First-principles data

crystal & symmetry & theory & mixing energy relative to Ga2AlPTe3 and In2AlPTe3 in the Cm structure [meV/atom] \\
\hline
InGaAlPTe3 & Cm & DFT-HSE06 & -2.106 \\